Simulation summary

1. CoMnC3N3 (P-1, #2): r2SCAN largest atomic magnetic moment 3.94 μB, saturation magnetisation μ_0M_s 0.11 T, magnitude of the spin polarization at the Fermi level 12 %, energy gain of the FM state over the most stable alternative spin configuration -33 meV per magnetic atom